Calculated properties

## BaAgPb6 [P4/mmm], on the lattice of BaAgIn6
r²SCAN results
calculated band gap: 0.00 eV

## naphthalene (C₁₀H₈), at p = 1.5 GPa
r²SCAN+D3(BJ) results
lowest zone-center optical phonon frequency (negative if imaginary): 77.14 cm^-1